Computed values

crystal, system, functional, remark, result
an isolated pair of neutral K and V atoms, "lowest electronic state found, relative to the separate atoms", scalar-relativistic PBE0, not checked against measurements, energy relative to the separated atoms at R = 1.8 Å 3.395 eV; energy relative to the separated atoms at R = 2 Å 1.741 eV; energy relative to the separated atoms at R = 2.2 Å 0.800 eV; energy relative to the separated atoms at R = 2.4 Å 0.159 eV; energy relative to the separated atoms at R = 2.6 Å -0.238 eV
Ag + Ba system (two neutral atoms in free space), "ΔE = E_pair − ΣE_atom, lowest electronic state identified", scalar-relativistic PBE0, not checked against measurements, energy relative to the separated atoms at R = 0.8 Å 717.6 eV; energy relative to the separated atoms at R = 0.9 Å 451.5 eV; energy relative to the separated atoms at R = 1 Å 282.6 eV; energy relative to the separated atoms at R = 1.1 Å 178.1 eV; energy relative to the separated atoms at R = 1.2 Å 114.0 eV; energy relative to the separated atoms at R = 1.3 Å 74.14 eV
an isolated pair of neutral F and Ru atoms, "lowest electronic state found, relative to the separate atoms", scalar-relativistic LDA, not checked against measurements, energy relative to the separated atoms at R = 0.2 Å 7496.4 eV; energy relative to the separated atoms at R = 0.25 Å 4655.1 eV; energy relative to the separated atoms at R = 0.3 Å 3026.0 eV; energy relative to the separated atoms at R = 0.35 Å 2058.4 eV; energy relative to the separated atoms at R = 0.4 Å 1458.6 eV; energy relative to the separated atoms at R = 0.45 Å 1064.6 eV
S + Sc system (two neutral atoms in free space), "ΔE = E_pair − ΣE_atom, lowest electronic state identified", scalar-relativistic r2SCAN, not checked against measurements, energy relative to the separated atoms at R = 1 Å 74.23 eV; energy relative to the separated atoms at R = 1.1 Å 47.00 eV; energy relative to the separated atoms at R = 1.2 Å 30.44 eV; energy relative to the separated atoms at R = 1.3 Å 19.49 eV; energy relative to the separated atoms at R = 1.4 Å 11.33 eV; energy relative to the separated atoms at R = 1.5 Å 5.386 eV
Na + Al system (two neutral atoms in free space), "ΔE = E_pair − ΣE_atom, lowest electronic state identified", scalar-relativistic CCSD(T), not checked against measurements, energy relative to the separated atoms at R = 0.1 Å 10698.7 eV; energy relative to the separated atoms at R = 0.125 Å 7516.2 eV; energy relative to the separated atoms at R = 0.15 Å 5559.5 eV; energy relative to the separated atoms at R = 0.2 Å 3324.9 eV; energy relative to the separated atoms at R = 0.25 Å 2111.5 eV; energy relative to the separated atoms at R = 0.3 Å 1398.0 eV
Be + Ag system (two neutral atoms in free space), "ΔE = E_pair − ΣE_atom, lowest electronic state identified", scalar-relativistic ωB97M-V, not checked against measurements, energy relative to the separated atoms at R = 0.125 Å 8638.4 eV; energy relative to the separated atoms at R = 0.15 Å 6268.5 eV; energy relative to the separated atoms at R = 0.2 Å 3709.7 eV; energy relative to the separated atoms at R = 0.25 Å 2386.2 eV; energy relative to the separated atoms at R = 0.3 Å 1581.6 eV; energy relative to the separated atoms at R = 0.35 Å 1078.2 eV
Fe + Re system (two neutral atoms in free space), "ΔE = E_pair − ΣE_atom, lowest electronic state identified", scalar-relativistic ωB97M-V, not checked against measurements, energy relative to the separated atoms at R = 0.7 Å 698.2 eV; energy relative to the separated atoms at R = 0.8 Å 387.8 eV; energy relative to the separated atoms at R = 0.9 Å 222.2 eV
an isolated pair of neutral Mo atoms, "lowest electronic state found, relative to the separate atoms", scalar-relativistic ωB97M-V, not checked against measurements, energy relative to the separated atoms at R = 1.3 Å 33.17 eV; energy relative to the separated atoms at R = 1.4 Å 17.11 eV; energy relative to the separated atoms at R = 1.5 Å 7.655 eV; energy relative to the separated atoms at R = 1.6 Å 2.391 eV; energy relative to the separated atoms at R = 1.8 Å -1.519 eV; energy relative to the separated atoms at R = 2 Å -2.140 eV